Computed values

trigonal In4TeSe2S (space group P3m1) by PBE+D3(BJ) -> lowest optical phonon at the zone centre (negative if imaginary) 16.71 cm⁻¹
Ta2ZrCN2 (space group Cm) by SevenNet-l3i5 (machine-learned potential) -> lowest optical phonon at the zone centre (negative if imaginary) 94.88 cm⁻¹
monoclinic indium(II) selenide, +2.25% axial strain along [010] at fixed cross-section by PET-OMAD-S+D3(BJ) (machine-learned potential) -> lowest optical phonon at the zone centre (negative if imaginary) 45.14 cm⁻¹
chalcopyrite CuGaTe2 (space group I-42d), -1.6% biaxial strain in the (001) plane by DFT (PBE) -> lowest optical phonon at the zone centre (negative if imaginary) 55.35 cm⁻¹
cubic ordered Ba0.75Sr0.25Te (space group Pm-3m), +2% uniaxial deformation along [110] by r2SCAN meta-GGA -> lowest optical phonon at the zone centre (negative if imaginary) 43.06 cm⁻¹, mean electronic relative permittivity 5.295, long-wavelength refractive index (mean over directions) 2.301
B2 RuTi (space group Pm-3m), (111) in-plane biaxial strain of +3.6%, no out-of-plane cell relaxation by MACE-MPA-0 (machine-learned potential) -> lowest optical phonon at the zone centre (negative if imaginary) 163.7 cm⁻¹
Fe4Co3Pt (space group P4/mmm) by PET-OMat-S (machine-learned potential) -> lowest optical phonon at the zone centre (negative if imaginary) 79.09 cm⁻¹
Ti2SiGe (space group C2/m), +1.2% biaxial strain in the (001) plane by DFT (PBE) -> lowest optical phonon at the zone centre (negative if imaginary) 76.12 cm⁻¹
rock-salt NaBr (space group Fm-3m), +4.5% biaxial strain in the (001) plane, other dimensions held by PW91 -> lowest optical phonon at the zone centre (negative if imaginary) 80.44 cm⁻¹
tetragonal TiZrBa2O6 (space group P4/mmm) by DFT (PBEsol) -> lowest optical phonon at the zone centre (negative if imaginary) -304.7 cm⁻¹
hexagonal Pb2SiC (space group P-6m2) by DFT-LDA -> lowest optical phonon at the zone centre (negative if imaginary) -207.0 cm⁻¹
wurtzite beryllium monosulfide, pressurized to 5 GPa by DFT (PBE) -> lowest optical phonon at the zone centre (negative if imaginary) 158.3 cm⁻¹, mean electronic relative permittivity 5.343
demicheleite-(Br) (BiSBr) (space group Pnma), -1.5% biaxial strain in the (100) plane by PBE+D3(BJ) -> lowest optical phonon at the zone centre (negative if imaginary) 28.02 cm⁻¹, mean electronic relative permittivity 8.860, long-wavelength refractive index (mean over directions) 2.977
NiCuAl2 (space group P4/mmm), -2% biaxial strain in the (001) plane by DFT (PBE) -> lowest optical phonon at the zone centre (negative if imaginary) 145.2 cm⁻¹
InAlS3 (space group P63/mmc) by DFT (PBEsol) (remark: doubtful) -> lowest optical phonon at the zone centre (negative if imaginary) -28.25 cm⁻¹, mean electronic relative permittivity 7.651, long-wavelength refractive index (mean over directions) 2.766
antifluorite dimagnesium stannide (space group Fm-3m) by CHGNet 0.3.0 (machine-learned potential) -> lowest optical phonon at the zone centre (negative if imaginary) 157.0 cm⁻¹
alpha-quartz silicon(IV) oxide, under biaxial strain of +2% in the (0001) plane by PET-OMAD-S (machine-learned potential) -> lowest optical phonon at the zone centre (negative if imaginary) 112.2 cm⁻¹
trigonal HgCdSTe (space group P3m1), +1% axial strain along [0001] at fixed cross-section by DFT (PBE) -> lowest optical phonon at the zone centre (negative if imaginary) 24.09 cm⁻¹
trigonal ordered InP0.5Sb0.5 (space group P3m1) by DFT (PBE) -> lowest optical phonon at the zone centre (negative if imaginary) 38.92 cm⁻¹
orthorhombic ordered W0.5Mo0.5 (space group Cmme), pressurized to 6 GPa by PET-OMat-S (machine-learned potential) -> lowest optical phonon at the zone centre (negative if imaginary) 103.5 cm⁻¹
rutile GeO2 (space group P42/mnm), started as Pnnm by DFT (PBE) -> lowest optical phonon at the zone centre (negative if imaginary) 151.6 cm⁻¹
orthorhombic Al2In2AsSb3 (space group Pmm2), under biaxial strain of +1.6% in the (100) plane by PET-OMAD-S (machine-learned potential) -> lowest optical phonon at the zone centre (negative if imaginary) 41.68 cm⁻¹
ordered WSe1.5S0.5, isolated sheet, under an in-plane biaxial strain of -1% by Stillinger-Weber (force field) -> lowest optical phonon at the zone centre (negative if imaginary) 120.3 cm⁻¹
cubic tungstic oxide, -1% uniaxial deformation along [001] by rev-vdW-DF2 -> lowest optical phonon at the zone centre (negative if imaginary) -277.2 cm⁻¹
tetragonal In2Zr3Na3C2 (space group P-4m2) by MACE-MPA-0 (machine-learned potential) -> lowest optical phonon at the zone centre (negative if imaginary) -125.1 cm⁻¹
hexagonal osmium (Os) (space group P6_3/mmc), +2% uniaxial deformation along [11-20] by PET-OMat-S (machine-learned potential) -> lowest optical phonon at the zone centre (negative if imaginary) 160.1 cm⁻¹
orthorhombic Cu2CsF3 (space group Cmcm) by WC -> lowest optical phonon at the zone centre (negative if imaginary) -29.34 cm⁻¹
alpha-nickel sulphide (space group P6_3/mmc), under biaxial strain of +1% in the (0001) plane by MACE-MPA-0 (machine-learned potential) -> lowest optical phonon at the zone centre (negative if imaginary) 59.94 cm⁻¹
hexagonal Sn2Mo (space group P6_222), under biaxial strain of -0.8% in the (0001) plane by DFT (PBEsol) -> lowest optical phonon at the zone centre (negative if imaginary) 86.32 cm⁻¹
trigonal Ge3C (space group P3m1) by PBE+D3(BJ) -> lowest optical phonon at the zone centre (negative if imaginary) 49.72 cm⁻¹
Si2GeSn (space group P-4m2), +2.4% biaxial strain in the (001) plane by LAK -> lowest optical phonon at the zone centre (negative if imaginary) 100.9 cm⁻¹
trigonal Cu2Au (space group P-3m1), -3% uniaxial deformation along [0001] by revPBE -> lowest optical phonon at the zone centre (negative if imaginary) 78.89 cm⁻¹